Computed values

formula	space group	system	method	remark	result
clean (110) surface of RuAl	-	Cl atom (bonded to Si, and to Ru of the surface; one of 4 alike) of intact adsorbed Si2Cl6, adsorbate coverage of 1.00 per nm²	RPBE ΔSCF on r2SCAN+rVV10 geometries	its lab check passed, but had no case like this; at best metastable, as a reacted form is lower	Cl 2p3/2 XPS peak position on a Fermi-referenced binding-energy scale calibrated with one measured line 200.49 eV
aqueous cleavage of the Si-O bond of Si(CH3)2(CH2OC(O)(C(CH3)(=CH2)))-OCH2CH3 by OH⁻	-	3 additional explicit water molecules, 1 M etchant, associative mechanism	ωB97M-V/SMD//B3LYP-D4	this method missed its lab check	overall free-energy barrier ΔG‡ (25 °C, largest climb from the reactants or any earlier minimum) 55.5 kJ/mol; log10 k (Eyring, per bond, k in s⁻¹, 25 °C, 1 M etchant) 3.1; Eyring log(k2/M⁻¹ s⁻¹) per bond at 25 °C and infinite dilution 3.1
Cu3Al	No. 59	Cl_Cu, Cu site at Wyckoff position 2b, cell with a < b	PBEsol + defect scattering theory	not checked against measurements	Δρ0,avg/c in the dilute limit 15.2 μΩ cm per at.%
antiparallel bilayer of GaSe in AbbA AccA stacking	-	stacking notation starts at the bottom, capitals mark anions	r2SCAN+rVV10	not checked against measurements	energy relative to AbbA BaaB stacking 66.46 meV per unit cell; vdW gap d_vdW (atomic plane to atomic plane) 3.958 Å
Co-for-Al substitution at the (211) twin boundary in θ-CuAl2	-	substitutional at an Al site 0.6 Å from the GB plane, one solute per 0.74 nm²	r2SCAN	not checked against measurements	E_seg vs. substitutional solute in bulk CuAl2 (E_seg < 0: segregation favored) -0.75 eV
LuPd2Si2	No. 139	after r2SCAN structural relaxation	HSE06	-	Fermi velocity averaged over the Fermi surface 8.15 ×10⁵ m/s
aqueous half-reaction [CrF2(H2O)4]⁺ + e⁻ ⇌ [CrF2(H2O)3] + H2O	-	-	r2SCAN-D4/SMD//B3LYP-D4 with no outer waters and a literature proton hydration energy	the same calculation in ωB97M-V/SMD missed its lab check; the method's mean absolute error on like measurements is 0.26 V	standard electrode potential relative to the standard hydrogen electrode (SHE) -0.96 V
Mo2C	Pbcn	Cu migration by the interstitial mechanism, axes a < c < b	HSE06 on r2SCAN geometries	not checked against measurements; a hybrid on so coarse a k-mesh is unreliable in a metal	diffusion barrier along [001] 1.54 eV
amorphous Al2O3 film on amorphous SiO2	-	O atom (bonded to 1 Si at 1.63 Å and 2 Al at 1.87 to 1.88 Å; 2.5 Å from the defect's centre; 1.1 Å into the amorphous Al2O3 from the interface) at an O vacancy with added F (charge +1; 0.3 Å into the amorphous Al2O3 from the interface) in a stack	r2SCAN ΔSCF on HSE06 geometries	atoms' shifts narrowly missed their lab check; one small model of the interface; includes a wider rearrangement of the stack	O 1s XPS peak shift toward higher binding energy from the average position inside the amorphous Al2O3 before the defect is introduced 1.94 eV
Al7BN8	No. 8	W_Al, ordered alloy, Wyckoff position 4b, coordinated by 4 N at an average distance of 1.90 Å	HSE06	-	nearest-neighbour W–N distance, charge state 0 1.97 Å; distance of the W atom from the lattice site, charge 0 0.22 Å; nearest-neighbour W–N distance, charge state -1 2.03 Å; distance of the W atom from the lattice site, charge -1 0.31 Å; nearest-neighbour W–N distance, charge state -2 2.10 Å; distance of the W atom from the lattice site, charge -2 0.35 Å
the gas-phase dissociative ionization e⁻ + PtS → Pt + S⁺ + 2 e⁻	-	-	CCSD(T)//ωB97X-D3(BJ)	not checked against measurements; includes a large, rough spin-orbit shift; a ground state's spin is unsure	thermochemical threshold at 0 K 14.25 eV
Si(100)-(2×1), with one Cl on each dimer atom	-	C atom (bonded to 3 H and C) of intact adsorbed BuNH2, coverage 0.85 per nm²	r2SCAN ΔSCF on r2SCAN+rVV10 geometries	not checked against measurements	core-level C 1s binding-energy shift (relative to C bonded to 3 H and C in gaseous BuNH2) -0.11 eV; initial-state part of the C 1s shift (relative to C bonded to 3 H and C in gaseous BuNH2) 1.01 eV; final-state (screening) part of the C 1s shift (relative to C bonded to 3 H and C in gaseous BuNH2) -1.12 eV
initially bare Mo(100), after adsorbing 7.6 Cl per nm²	-	reaction 1/2 Cl2(g) → Cl(surface), 0.79 nm² cell	r2SCAN+rVV10	this method missed its lab check; r2SCAN+rVV10's magnetism here may be an artefact	mean differential reaction energy over the range from zero to this coverage -3.28 eV; avg. reaction energy, initial coverage 5.1 nm⁻², final coverage as stated -2.91 eV
Al6Re	No. 63	(111)-oriented single crystal, current in the (111) plane at 90° to [1-10], completely diffuse boundary scattering at the surfaces	r2SCAN + a Boltzmann size-effect model	not checked against measurements; its bulk resistivity comes from a calculation that missed its lab check	square-wire resistivity at 295 K and 5 nm linewidth 94.3 μΩ·cm; square-wire resistivity at 295 K and 10 nm linewidth 69.7 μΩ·cm; square-wire resistivity at 295 K and 20 nm linewidth 57.3 μΩ·cm
Sn_In with added H near the a-HfO2/a-In3GaZn2O8 interface	-	1.5 angstroms inside the In3GaZn2O8 (amorphous) from interface 1	r2SCAN	one site in one model; not checked against measurements	binding energy of H relative to a free H atom (positive if bound), charge state +1 before and after binding 2.32 eV; binding energy of H relative to a free H atom (positive if bound), Fermi level at the VBM of amorphous In3GaZn2O8 4.21 eV; hydrogen binding energy (positive when bound, relative to the free atom) for a midgap Fermi level in amorphous In3GaZn2O8 3.62 eV; energy required to remove the H atom to a free atom, with the Fermi level at the CBM of amorphous In3GaZn2O8 3.03 eV
Ag_6 cluster adsorbed on Ir(111)	-	most stable configuration found, no reaction with the surface	RPBE	the same calculation in r2SCAN+rVV10 missed its lab check	Eb/n relative to isolated adatoms (positive = attractive) 0.04 eV; adatom detachment energy (one atom, final state an isolated adatom) 0.07 eV; excess energy per atom relative to the bulk metal -0.07 eV; average binding energy per atom of the supported cluster, free-atom reference (positive = bound) 2.09 eV; energy cost of dividing into two surface-bound clusters with 4 and 2 atoms 0.14 eV; energy cost of dividing into two surface-bound clusters with 3 and 3 atoms 0.09 eV